Computed values

Compound	Symmetry	System	Theory	Remark	Result
a-SiO$_2$ (4.1 OH/nm²)	-	band of the Si-O stretch of OH bonded to Si (mixed with the motion of the slab's own bonds; Si-O stretch of O bonded to Hf and Si; one mode per cell) at the reacting site before the step O-H* + (O)2HfCl2* → (O)3HfCl* + HCl (earlier: HfCl4 binds at O-H and loses Cl as HCl, then the grafted group loses Cl as HCl to another O-H), cell covering 1.5 square nanometres	rev-vdW-DF2	not checked against measurements; one small patch, and a learned potential made the glass	infrared intensity I$_⊥$ (per cell, field perpendicular to the surface plane) 0.8 km/mol
the gas-phase dissociative ionization e⁻ + tBuCOOH → (CH3)3CCO2⁺ (as loosely held pieces) + H + 2 e⁻	-	parent molecule: pivalic acid	PBE0-D3(BJ)//ωB97X-D3(BJ)	-	thermodynamic threshold energy at 0 K 10.17 eV
hydroxylated rutile SnO2(110), with 4.7 terminal OH and 4.7 bridging OH per nm², after adsorbing 6.2 HF per nm²	-	simulation cell with a 1.29 nm² cross-section parallel to the surface	r2SCAN+rVV10	from a provisional projection; sensitive to the slab's thickness	pre-modification mean ICOHP of the back bonds to O that survive, at surface Sn that becomes bonded to 1 added F -4.54 eV; bond-averaged ICOHP for intact back bonds from surface Sn with 1 added F to neighboring O, after modification -4.64 eV
β-trisilicon tetranitride	-	P$_\text{Si}$	r2SCAN with HSE06 band edges	an unsure finite-size correction; such peaks were too low in GaN; this method missed its lab check on levels	E$_{em}$ (radiative h⁺ capture, initial charge -3) 3.56 eV
Si0.5Ge0.5(100)-(2×1), with one H on each dimer atom	-	etch step (*Si)SiF3 + HF(g) → *SiH + SiF4(g) (HF breaking the last Si-Si back bond; once the site has reacted with 2 HF), at a site where one Si atom starts bonded to F at 1.58, F at 1.59, F at 1.59, Si at 2.33 Å, 1.22 nm² cell	RPBE//r2SCAN+rVV10	not checked against measurements; one random arrangement of the alloy	pre-reaction adsorption energy, negative for a bound state -0.02 eV; reaction energy from the separated reactants to the separated products -1.86 eV; energy of the adsorbed product state with respect to the separated reactants -1.64 eV; energy change on desorption of the gaseous product -0.22 eV
Sb_2/TiN(111)-Ti (clean surface, Ti-terminated)	-	lowest-energy geometry found, no chemical reaction with the support	RPBE	the same calculation in r2SCAN+rVV10 missed its lab check; the slab's magnetism may be an artefact	cohesive energy per atom of the adsorbed cluster, including its bonding to the surface, vs. free atoms (positive = bound) 4.16 eV
amorphous HfO$_2$ surface with an OH density of 6.7 nm⁻²	-	reaction O-H* + HfCpCl3 → O-HfCl3* + CpH (HfCpCl3 = trichloro(cyclopentadienyl)hafnium), cell footprint 1.19 nm²	ωB97M-V//r2SCAN+rVV10	not checked against measurements; one patch of a glass that a learned potential made	reaction energy to the adsorbed products, relative to the separated reactants -1.81 eV; reaction energy from the separated reactants to the separated products -1.45 eV; gaseous product desorption energy 0.35 eV
gas-phase reaction ZnCl(StBu) → ZnCl + StBu	-	-	PBE0-D3(BJ)	not checked against measurements	enthalpy of bond dissociation at 298 K 321.5 kJ mol⁻¹; entropy change of the reaction at 298 K and 1 bar 159 J/(mol K)
gas-phase protolysis Rh(cod)Cp + HI → Rh(cod)I + CpH	-	cod: 1,5-cyclooctadiene	ωB97X-D3(BJ)	-	entropy change from separated reactants to the transition state on the singlet potential energy surface at 298 K and 1 bar -154.0 J/(mol K); ΔZPVE from the separated reactants to the singlet TS 0.7 kJ mol⁻¹
uncharged aqueous species [Nb(O$_2$)$_2$(OH)(H$_2$O)$_3$]	-	dodecahedral, singlet, ligand bound by 4 O; ligand, in any protonation state: peroxide	ωB97M-V/SMD//B3LYP-D4 with 12 explicit outer waters	-	net IAO charge on the outer-sphere waters 0.26 e
Hf$_6$NiSb$_2$	No. 189	DFT-r2SCAN optimised crystal structure	PBEsol + Boltzmann transport with a constant mean free path	not checked against measurements	[ρ(B) − ρ(0)]/ρ(0) (orbital, B ⊥ J, mean of three axes, Bλ = 100 T nm) 0.88 %; [ρ(B) − ρ(0)]/ρ(0) (orbital, B ⊥ J, mean of three axes, Bλ = 1000 T nm) 31 %; orbital contribution to the longitudinal magnetoresistance at Bλ = 100 T nm, averaged over x, y and z 0.46 %; orbital contribution to the longitudinal magnetoresistance at Bλ = 1000 T nm, averaged over x, y and z 18 %
wurtzite CoO(0001) with 5.7 bridging OH per nm² (a model of cobalt's native oxide)	-	reaction Ru(dmbd)(CO)3 → Ru(dmbd)(CO)2* + CO (Ru(dmbd)(CO)3 = tricarbonyl(2,3-dimethylbutadiene)ruthenium), 1.40 nm² cell, gas at 10 Pa	transition-state theory on rev-vdW-DF2//r2SCAN+rVV10	this method missed its lab check on sticking probabilities; a lower path may exist; this method nearly closes the oxide's gap	log₁₀ of the net reaction rate per surface site (s⁻¹) at 150 °C, side reactions ignored -9.2; log₁₀ of the net reaction rate per surface site (s⁻¹) at 250 °C, side reactions ignored -7.9; log₁₀ of the net reaction rate per surface site (s⁻¹) at 350 °C, side reactions ignored -6.9; log₁₀ of the net reaction rate per surface site (s⁻¹) at 450 °C, side reactions ignored -6.2